Calculated properties

When NbRu₃B in Pm3̄m is calculated with r2SCAN, the 1/α at 30.4 nm (TDDFT) is 9.0 nm, the 1/α at 58.4 nm (TDDFT) is 5.2 nm, the TDDFT reflectance at 30.4 nm is 3.2 % and the TDDFT reflectance at 58.4 nm is 34.2 %.
We ran PBEsol, fully quasi-harmonic on L12 PaIr₃ and found that its fully quasi-harmonic average linear thermal expansivity at 300 K using the PBEsol functional is 6.5 10⁻⁶/K.
When Rb₂W₂O₇ in P2₁/c is calculated with r2SCAN with independent particles and HSE06's gap, the ε∞ (IPA) is 3.95, the constringence is 25.8, the difference in optical absorption threshold between polarizations is 0.45 eV and the α(589 nm) is 0.00 per μm.
We ran r2SCAN+rVV10 on LiBa₂AgAs₂ in P6̄m2 and found that its electron density-of-states effective mass is 1.25 m_e, its electron effective mass in the lightest direction is 0.32 m_e, its electron effective mass in the heaviest direction is 1.18 m_e, its energy of the next band above the CBM at the same k-point, relative to the CBM is 0.20 eV, its hole DOS mass is 0.53 m_e and its minimum eigenvalue of the hole effective-mass tensor is 0.21 m_e.
We ran r2SCAN on WSi2N4 in P63/mmc and found that its ρ_calc is 6.71 g/cm^3, its energy above the lowest-energy combination of other phases is -74 meV per atom and its cohesive energy (E_coh) is 6.32 eV/atom.
We ran r2SCAN on ordered Sn₀.₅Si₀.₅O₂ in P2/c and found that its net spin moment is 0.00 μB/atom.
When Ca2MgWO6 in R3 is calculated with r2SCAN, the ΔHf is -2.99 eV/atom.
We ran r2SCAN+rVV10 on SrSn₃Se₄ in R3m and found that its electron effective mass m* is 0.32 m_e.
We ran r2SCAN+rVV10 on LaRhBi in F-43m and found that its ΔHf is -0.81 eV/atom.
We ran a calculation of effective masses (r2SCAN on HSE06's structure, without spin-orbit coupling) on Rb₂Cu₂ZrS₄ in C2/m and found that its mean hole effective mass mh* is 0.91 m_e, its electron density-of-states effective mass is 0.78 m_e, its electron effective mass in the lightest direction is 0.31 m_e, its electron effective mass in the heaviest direction is 2.57 m_e, its energy of the next band above the CBM at the same k-point, relative to the CBM is 1.36 eV and its hole DOS mass is 2.23 m_e.
When LiRh₂Sn in Fm3̄m is calculated with r2SCAN, the net spin moment is 0.00 μB/atom.
We ran r2SCAN+rVV10 on CsRb₂I₆Br in Cm and found that its ΔHf is -1.07 eV/atom.
We ran r2SCAN on HfClF₃ in P2₁/m and found that its high-frequency dielectric constant is 2.75.
When CuC4N3 in Ima2 is calculated with r2SCAN, the ρ_calc is 2.24 g/cm^3, the energy above the lowest-energy combination of other phases is 432 meV per atom and the cohesive energy (E_coh) is 5.66 eV/atom.
We ran r2SCAN on Li₆TiSi₂O₉ in Cmc2₁ and found that its ΔHf is -2.75 eV/atom.
When Tl₂MgCl₂ in R3̄m is calculated with rev-vdW-DF2, the ρ_calc is 6.03 g/cm^3, the energy above the lowest-energy combination of other phases is 108 meV per atom and the electronic density of states at the Fermi level N(EF) is 0.42 per eV per atom.
When ThCoP in I4₁md is calculated with anisotropic Eliashberg theory in PBEsol, the Tc obtained by solving the anisotropic Eliashberg equations is 0.5 K.
When NaAuSe in Pnma is calculated with r2SCAN+rVV10, the ΔHf is -0.68 eV/atom.
When Nb₄W₅Sn in P4/mmm (treated as non-magnetic) is calculated with r2SCAN, the ΔHf is 0.03 eV/atom.
We ran PBEsol on YSbTe in I4/mmm and found that its net spin moment is 0.00 μB/atom.
When LiDyIn₂Cl₆ in R3 is calculated with r2SCAN (remark: 4f moments left out), the net spin moment is 0.00 μB/atom.
We ran r2SCAN, of the electrons alone, at long wavelengths on NaF in P42/m and found that its birefringence δ is 0.006 and its refractive index is 1.311. As measured, NaF (Fm-3m) has a refractive index of 1.326 (single crystal, visible).
We ran r2SCAN on Ti₃As in Pm3̄n and found that its ρ_calc is 5.70 g/cm^3, its cohesive energy (E_coh) is 4.78 eV/atom and its electronic density of states at the Fermi level N(EF) is 0.849 per eV per atom.
We ran r2SCAN on CsHfF5 in Cm and found that its net spin moment is 0.00 μB/atom.